First-principles data

skutterudite-type NiSb3, r2SCAN structure by LAK + Boltzmann transport with a constant mean free path (remark: not checked against measurements) -> transverse orbital magnetoresistance Δρ/ρ at Bλ = 100 T nm (averaged over three axes) 3.5 %, transverse orbital magnetoresistance Δρ/ρ at Bλ = 1000 T nm (averaged over three axes) 49 %, longitudinal orbital magnetoresistance Δρ/ρ at Bℓ = 100 T nm, averaged over three axes 1.5 %, longitudinal orbital magnetoresistance Δρ/ρ at Bℓ = 1000 T nm, averaged over three axes 17 %
GaZr2 (I4/mcm), r2SCAN structure by HSE06 + Boltzmann transport with a constant mean free path (remark: not checked against measurements) -> transverse orbital magnetoresistance Δρ/ρ at Bλ = 100 T nm (averaged over three axes) 3.1 %, transverse orbital magnetoresistance Δρ/ρ at Bλ = 1000 T nm (averaged over three axes) 55 %, longitudinal orbital magnetoresistance Δρ/ρ at Bℓ = 100 T nm, averaged over three axes 1.3 %, longitudinal orbital magnetoresistance Δρ/ρ at Bℓ = 1000 T nm, averaged over three axes 22 %
LaBi (Fm-3m), r2SCAN structure by HSE06 + Boltzmann transport with a constant mean free path (remark: not checked against measurements; without dispersion, so weakly bound layers or chains may lie too far apart; its Fermi surface is small, so slight doping could change this greatly) -> transverse orbital magnetoresistance Δρ/ρ at Bλ = 100 T nm (averaged over three axes) 4.7 %, transverse orbital magnetoresistance Δρ/ρ at Bλ = 1000 T nm (averaged over three axes) 190 %, longitudinal orbital magnetoresistance Δρ/ρ at Bℓ = 100 T nm, averaged over three axes 0.44 %, longitudinal orbital magnetoresistance Δρ/ρ at Bℓ = 1000 T nm, averaged over three axes 2.8 %
Be2CaGe2 (P4/nmm), r2SCAN structure by LAK + Boltzmann transport with a constant mean free path (remark: not checked against measurements) -> transverse orbital magnetoresistance Δρ/ρ at Bλ = 100 T nm (averaged over three axes) 1.9 %, transverse orbital magnetoresistance Δρ/ρ at Bλ = 1000 T nm (averaged over three axes) 77 %, longitudinal orbital magnetoresistance Δρ/ρ at Bℓ = 100 T nm, averaged over three axes 0.73 %, longitudinal orbital magnetoresistance Δρ/ρ at Bℓ = 1000 T nm, averaged over three axes 10 %
AlAu2Hf3 (Fd-3m), r2SCAN structure by HSE06 + Boltzmann transport with a constant mean free path (remark: not checked against measurements) -> transverse orbital magnetoresistance Δρ/ρ at Bλ = 100 T nm (averaged over three axes) 6.6 %, transverse orbital magnetoresistance Δρ/ρ at Bλ = 1000 T nm (averaged over three axes) 150 %, longitudinal orbital magnetoresistance Δρ/ρ at Bℓ = 100 T nm, averaged over three axes 2.8 %, longitudinal orbital magnetoresistance Δρ/ρ at Bℓ = 1000 T nm, averaged over three axes 25 %
La7Rh3 (P63mc), r2SCAN structure by r²SCAN + Boltzmann transport with a constant mean free path (remark: not checked against measurements) -> transverse orbital magnetoresistance Δρ/ρ at Bλ = 100 T nm (averaged over three axes) 6.9 %, transverse orbital magnetoresistance Δρ/ρ at Bλ = 1000 T nm (averaged over three axes) 150 %, longitudinal orbital magnetoresistance Δρ/ρ at Bℓ = 100 T nm, averaged over three axes 2.6 %, longitudinal orbital magnetoresistance Δρ/ρ at Bℓ = 1000 T nm, averaged over three axes 36 %
NbRh (Pmma), r2SCAN structure, axes b < c < a by LAK + Boltzmann transport with a constant mean free path (remark: not checked against measurements) -> transverse orbital magnetoresistance Δρ/ρ at Bλ = 100 T nm (averaged over three axes) 2.2 %, transverse orbital magnetoresistance Δρ/ρ at Bλ = 1000 T nm (averaged over three axes) 45 %, longitudinal orbital magnetoresistance Δρ/ρ at Bℓ = 100 T nm, averaged over three axes 0.57 %, longitudinal orbital magnetoresistance Δρ/ρ at Bℓ = 1000 T nm, averaged over three axes 9.3 %
Ni4HfAs2 (P4_2/mnm), r2SCAN structure by r²SCAN + spin-orbit coupling + Boltzmann transport with a constant mean free path (remark: not checked against measurements) -> transverse orbital magnetoresistance Δρ/ρ at Bλ = 100 T nm (averaged over three axes) 2.4 %, transverse orbital magnetoresistance Δρ/ρ at Bλ = 1000 T nm (averaged over three axes) 58 %, longitudinal orbital magnetoresistance Δρ/ρ at Bℓ = 100 T nm, averaged over three axes 0.70 %, longitudinal orbital magnetoresistance Δρ/ρ at Bℓ = 1000 T nm, averaged over three axes 12 %